First-principles data

Q: What does r²SCAN on r²SCAN+rVV10 geometries give for Si substituting for Hf paired with an O vacancy at the 180° domain wall on (100) in polar orthorhombic (Pca2₁) Hf₀.₅Zr₀.₅O₂ (tetragonal-reversing, in-register wall, planar cation ordering alternating along c, q=0, defect at (0, 0, 0) and (0.25, -0.25, 0.25) in non-polar parent coordinates, O(3-fold) site, wall area per defect 51 Å², cross-plane O path for wall motion) (remark: not checked against measurements; the defect partly reverses its neighbours; the wall slides freely from some places; an upper bound)?
A: The overall energy barrier for the domain wall to pass the defect, easier direction is 1.182 eV and the maximum cumulative energy rise as the domain wall passes the defect, harder direction is 1.411 eV.